First-principles data

Crystal; System; Method; Remark; Result
a-Al₂O₃ with OH coverage of 7.2 nm⁻²; "N atom (bonded to 2 C and Zr; one of 3 alike) of intact adsorbed Zr(NMe2)4, surface concentration Γ = 0.45 nm⁻²"; r²SCAN+rVV10; "one small patch, and a learned potential made the glass; the surface is metastable, as it has a lower form; at best metastable, as a reacted form is lower"; "bond length N-C 1.45 Å; bond length N-Zr 2.04 Å; height above the adsorbate-free surface's top heavy atom 2.9 Å"
monoclinic HfO₂(-111) hydroxylated to 2.3 bridged and 2.3 terminal OH groups/nm²; "N atom (in C9H17N2Zr; bonded to 2 C and Zr, and to Hf of the surface; one of 2 alike) of the adsorbed product of the step O-H* + ZrCp(NMe2)3 → O-Zr(C5H5)(NMe2)2* + HNMe2, surface concentration Γ = 0.76 nm⁻²"; r²SCAN+rVV10; the product may have lower forms; "bond length N-C 1.47 Å; bond length N-Zr 2.24 Å; bond length N-Hf (to the surface) 2.36 Å; height above the adsorbate-free surface's top heavy atom 0.6 Å"